DFT results

low-density amorphous structure of InGaZnO$_{4}$ at 5.53 grams per cubic centimetre, 12 O atoms (those within 4 Å of the defect) at an O vacancy (charge 0; the missing O was bonded to 2 In and 2 Zn; nearest metals In at 1.6 Å, In at 1.9 Å, Zn at 2.4 Å, Zn at 3.1 Å and Ga at 3.6 Å) by r²SCAN (remark: not checked against measurements; a learned potential made the glass) => mean O 1s binding energy shift in the initial-state approximation, relative to the same atoms without the defect -0.01 eV